First-principles data

Q: What does GFN1-xTB (tight binding) give for body-centered cubic ruthenium?
A: The energy relative to the hcp structure is 561.0 meV/atom.